* BaPbTi2O6 in P4mm: DFT-PBEsol (remark: doubtful: it includes the strain energy of another functional's geometry) enthalpy of formation -2.7 eV per atom
* ordered PdGe$_{0.5}$Si$_{0.5}$ in Pmma: optB88-vdW enthalpy of formation -0.3 eV per atom
* monoclinic sodium hexafluoroscandate: DFT-PBEsol enthalpy of formation -3.3 eV per atom
* ZrSi$_{3}$O$_{8}$ in P3m1: SevenNet-l3i5+D3(BJ) (machine-learned potential) enthalpy of formation -2.8 eV per atom
* GeTaCSn in Pmm2: LAK (remark: doubtful: it includes the strain energy of another functional's geometry) enthalpy of formation 0.6 eV per atom
* CaZn$_{2}$O$_{3}$ in P3m1: DFT (r2SCAN) enthalpy of formation -2.0 eV per atom
* K2Cd2Cl3I3 in P-4m2: DFT-PBE enthalpy of formation -1.2 eV per atom
* BaEuV$_{2}$O$_{6}$ in P4/mmm: DFT-PBEsol enthalpy of formation -2.9 eV per atom
* TaB2 in P63/mmc: DFT (LDA) (remark: doubtful: it includes the strain energy of another functional's geometry) enthalpy of formation -0.7 eV per atom [experimental value: TaB2 (hexagonal, P6/mmm): formation enthalpy -209.2 kJ/mol, or -0.7227 eV/atom (298 K)]
* Pb$_{3}$Sn$_{3}$STe$_{5}$ in Pmmm: SevenNet-0 (machine-learned potential) enthalpy of formation -0.4 eV per atom
* GeWO$_{5}$ in I4mm: DFT (r2SCAN) enthalpy of formation -1.9 eV per atom
* Pb$_{2}$LaTaO$_{6}$ in C2/m: DFT-PBE enthalpy of formation -2.3 eV per atom
* Sb$_{3}$V$_{3}$N$_{8}$ in Pm: rev-vdW-DF2 (remark: doubtful: it includes the strain energy of another functional's geometry) enthalpy of formation -0.2 eV per atom
* ordered Ge$_{1.5}$Si$_{1.5}$N$_{4}$ in Pm: WC enthalpy of formation -0.8 eV per atom
* ordered Mg$_{0.2}$Zn$_{0.8}$S in R3m: DFT-PBE enthalpy of formation -0.9 eV per atom
* PNbAs$_{2}$I$_{2}$ in Imm2: DFT-PBE (remark: doubtful: it includes the strain energy of another functional's geometry) enthalpy of formation -0.1 eV per atom
* CsCl-type MnHg in Pm-3m: PET-OMat-S (machine-learned potential) enthalpy of formation 0.3 eV per atom [experimental value: formation enthalpy -1 kcal/mol, or -0.0217 eV/atom]
* CrRuCoGa in P-43m: DFT-PBE enthalpy of formation -0.1 eV per atom
* MnSnNSb in P3m1: DFT (r2SCAN) (remark: doubtful: it includes the strain energy of another functional's geometry) enthalpy of formation 0.2 eV per atom
* LiCaIn$_{2}$ in F-43m: DFT-PBEsol enthalpy of formation -0.3 eV per atom
* AsI$_{3}$ (arsenic triiodide) in R-3: PET-OMat-S+D3(BJ) (machine-learned potential) enthalpy of formation -0.5 eV per atom [experimental value: formation enthalpy -13.6 kcal/mol (298 K)]
* W$_{3}$Ni in Pm-3m: DFT (r2SCAN) enthalpy of formation 0.2 eV per atom
* NbPCl in P-6m2: DFT (r2SCAN) (remark: doubtful: it includes the strain energy of another functional's geometry) enthalpy of formation -0.6 eV per atom
* Ba2ZrTiO6 in Fm-3m: DFT-PBE enthalpy of formation -3.2 eV per atom
* Nb$_{2}$MoN$_{3}$ in Immm: DFT-PBEsol (remark: doubtful: it includes the strain energy of another functional's geometry) enthalpy of formation -1.1 eV per atom
* NbTiGe$_{2}$ in Cmmm: DFT (LDA) enthalpy of formation -0.4 eV per atom
* SrPbRu$_{2}$O$_{6}$ in I-42m: WC (remark: doubtful: it includes the strain energy of another functional's geometry) enthalpy of formation -1.6 eV per atom
* PbCdSSe in P-6m2: PBE+D3(BJ) enthalpy of formation -0.3 eV per atom
* CSi$_{9}$ in Imm2: DFT-PBEsol enthalpy of formation 0.1 eV per atom
* Ti2TaMoSi4 in Pmm2: DFT-PBEsol enthalpy of formation -0.5 eV per atom
* Ni$_{3}$Ag$_{3}$Sn$_{2}$ in Pm: DFT (r2SCAN) enthalpy of formation 0.1 eV per atom
* HfNbV$_{2}$S$_{8}$ in P2/m: DFT (LDA) enthalpy of formation -1.1 eV per atom